Calculated properties

compound  space group  system  functional  remark  result
antifluorite K2O  -  neutral K vacancy, simulation box of 48 atoms  r²SCAN+D4  -  total spin magnetic moment of the cell 1 Bohr magnetons; largest local spin magnetic moment μ_spin 0.099 Bohr magnetons
thenardite (Na2SO4)  Fddd, #70  substitutional vanadium impurity at the S site, with 25% vanadium  PBEsol+U  -  total spin magnetic moment of the cell 1 Bohr magnetons; largest local spin magnetic moment μ_spin 0.178 Bohr magnetons
ordered Ga0.4Al0.6As0.2Sb0.8  Cm, #8  neutral Ga interstitial, simulation box of 30 atoms  DFT (PBEsol)  doubtful: the moment doesn't fit the electron count, so bands are partly filled on this k-mesh  total spin magnetic moment of the cell 0.546 Bohr magnetons; largest local spin magnetic moment μ_spin 0.020 Bohr magnetons
ordered AlP0.25As0.75  R3m, #160  substitutional Se impurity at the P site, substituted fraction x = 1/4  r²SCAN0  doubtful  total spin magnetic moment of the cell 0.000 Bohr magnetons; largest local spin magnetic moment μ_spin 0.000 Bohr magnetons
Na2S  Pnma  neutral Na vacancy (4-fold site), 24-atom cell  DFT (PBEsol)  -  total spin magnetic moment of the cell 0.931 Bohr magnetons; largest local spin magnetic moment μ_spin 0.112 Bohr magnetons
TiSiC2  P6_3mc, #186  neutral Ti vacancy, simulation box of 32 atoms  DFT (PBE)  -  total spin magnetic moment of the cell 0.001 Bohr magnetons
3C-SiC  -  substitutional In impurity at the Si site, substituted fraction x = 1/27  DFT-LDA  doubtful: the moment doesn't fit the electron count, so bands are partly filled on this k-mesh  total spin magnetic moment of the cell 0.594 Bohr magnetons; largest local spin magnetic moment μ_spin 0.076 Bohr magnetons
ZnSnO3  R32  Bi substituting for Sn, 1 in 8  DFT (PBEsol)  doubtful  total spin magnetic moment of the cell 0.925 Bohr magnetons
BaPbTi2O6  Pmm2, #25  substitutional N impurity at the O site (site 4 of 4), with 16.7% nitrogen  DFT (PBE)  -  total spin magnetic moment of the cell 1 Bohr magnetons; largest local spin magnetic moment μ_spin 0.278 Bohr magnetons
ordered HfGe0.5Si0.5O4  C2, #5  substitutional Ta impurity at the Hf site (site 2 of 2), substituted fraction x = 1/4  r2SCAN meta-GGA  -  total spin magnetic moment of the cell 1 Bohr magnetons; largest local spin magnetic moment μ_spin 0.758 Bohr magnetons
rosiaite-type SrSb2O6  -  neutral Sb vacancy, simulation box of 27 atoms  DFT (PBE)  -  total spin magnetic moment of the cell 5 Bohr magnetons; largest local spin magnetic moment μ_spin 0.627 Bohr magnetons
ZrSnGeSiO8  Pm, #6  substitutional N impurity at the O site (next to 2 Ge and 1 Sn), with 12.5% nitrogen  AM05  -  total spin magnetic moment of the cell 1 Bohr magnetons; largest local spin magnetic moment μ_spin 0.424 Bohr magnetons
ordered K0.5Na0.5Li3PbO4  P1, #1  neutral Pb vacancy (site 1 of 2), simulation box of 36 atoms  r2SCAN meta-GGA  -  total spin magnetic moment of the cell 4 Bohr magnetons; largest local spin magnetic moment μ_spin 0.761 Bohr magnetons
Mg2GeSiN4  Pc  neutral N vacancy (site 4 of 4), 32-atom cell  mBJ  -  total spin magnetic moment of the cell 1 Bohr magnetons; largest local spin magnetic moment μ_spin 0.178 Bohr magnetons
HfSnSSe3  P3m1, #156  substitutional As impurity at the Se site (site 1 of 3), substituted fraction x = 1/12  DFT (PBE)  doubtful  total spin magnetic moment of the cell 0.204 Bohr magnetons; largest local spin magnetic moment μ_spin 0.059 Bohr magnetons
Nb4Co4Sn3Pb  P-43m, #215  neutral Nb vacancy (site 1 of 2), simulation box of 24 atoms  DFT (PBEsol)  -  total spin magnetic moment of the cell 0.926 Bohr magnetons; largest local spin magnetic moment μ_spin 0.236 Bohr magnetons
HfGeO4  Cmmm  N substituting for O (next to 1 Ge and 2 Hf), 25% N  DFT (PBEsol)  -  total spin magnetic moment of the cell 1 Bohr magnetons; largest local spin magnetic moment μ_spin 0.777 Bohr magnetons
ordered In0.5Ga0.5Se  P-6m2, #187  substitutional Pb impurity at the In site, substituted fraction x = 1/8  revPBE  doubtful: the moment doesn't fit the electron count, so bands are partly filled on this k-mesh  total spin magnetic moment of the cell 0.650 Bohr magnetons; largest local spin magnetic moment μ_spin 0.107 Bohr magnetons
ordered AlP0.8As0.2  I-4, #82  neutral Al on the As site, simulation box of 40 atoms  DFT (PBEsol)  -  total spin magnetic moment of the cell 2 Bohr magnetons; largest local spin magnetic moment μ_spin 0.196 Bohr magnetons
ordered Ga0.75Al0.25As  P3m1, #156  neutral Ga vacancy (site 1 of 3), simulation box of 32 atoms  DFT (PBE)  doubtful  total spin magnetic moment of the cell 0.069 Bohr magnetons; largest local spin magnetic moment μ_spin 0.015 Bohr magnetons
ordered CoGe0.25Si0.75  R3, #146  neutral Ge vacancy, simulation box of 32 atoms  DFT-LDA  doubtful: the moment doesn't fit the electron count, so bands are partly filled on this k-mesh  total spin magnetic moment of the cell 3.843 Bohr magnetons; largest local spin magnetic moment μ_spin 0.458 Bohr magnetons
H2MnO2  C2/m  Co substituting for Mn, 1 in 6  rev-vdW-DF2  -  total spin magnetic moment of the cell 2 Bohr magnetons; largest local spin magnetic moment μ_spin 4.461 Bohr magnetons
Al6P5As  P3m1, #156  neutral P vacancy (site 2 of 5), simulation box of 36 atoms  DFT (PBE)  doubtful  total spin magnetic moment of the cell 1 Bohr magnetons
ordered In0.5GaAl0.5O3  Cm, #8  neutral Ga vacancy (site 2 of 2), simulation box of 30 atoms  DFT (PBE)  -  total spin magnetic moment of the cell 3 Bohr magnetons; largest local spin magnetic moment μ_spin 0.661 Bohr magnetons
RbAgO  I4/mmm, #139  substitutional Co impurity at the Ag site, substituted fraction x = 1/12  r2SCAN meta-GGA  doubtful  total spin magnetic moment of the cell 2 Bohr magnetons
ordered In1.5Ga0.5O3  R3, #146  substitutional W impurity at the In site (site 3 of 3), substituted fraction x = 1/12  revPBE  doubtful: the moment doesn't fit the electron count, so bands are partly filled on this k-mesh  total spin magnetic moment of the cell 2.037 Bohr magnetons; largest local spin magnetic moment μ_spin 1.393 Bohr magnetons
InGa4AlP6  R3, #146  substitutional Pb impurity at the Ga site (site 1 of 2), substituted fraction x = 1/8  r2SCAN meta-GGA  doubtful  total spin magnetic moment of the cell 0.126 Bohr magnetons; largest local spin magnetic moment μ_spin 0.018 Bohr magnetons
GaAlO3  R32, #155  substitutional Hg impurity at the Al site, substituted fraction x = 1/8  PBEsol+D3(BJ)  doubtful: a missing or small moment may come from starting with too little spin, or none  total spin magnetic moment of the cell 0.000 Bohr magnetons; largest local spin magnetic moment μ_spin 0.000 Bohr magnetons
TiPtSi  Pnma, #62  substitutional As impurity at the Si site, with 25% arsenic  SCAN  doubtful  total spin magnetic moment of the cell 0.000 Bohr magnetons; largest local spin magnetic moment μ_spin 0.000 Bohr magnetons
MgCdS2  P3m1  neutral Cd vacancy, 36-atom cell  DFT (PBEsol)  doubtful: the moment doesn't fit the electron count, so bands are partly filled on this k-mesh  total spin magnetic moment of the cell 1.878 Bohr magnetons; largest local spin magnetic moment μ_spin 0.214 Bohr magnetons
Sc2O2S  P6_3/mmc, #194  substitutional Ti impurity at the Sc site, with 25% titanium  DFT (PBEsol)  -  total spin magnetic moment of the cell 0.951 Bohr magnetons; largest local spin magnetic moment μ_spin 0.769 Bohr magnetons
SiO2  I4/mcm, #140  substitutional B impurity at the Si site, substituted fraction x = 1/8  mBJ  -  total spin magnetic moment of the cell 1 Bohr magnetons; largest local spin magnetic moment μ_spin 0.257 Bohr magnetons